* Pd2BaAs2 (space group C2/m): GGA-PBEsol formation energy -0.77 eV/atom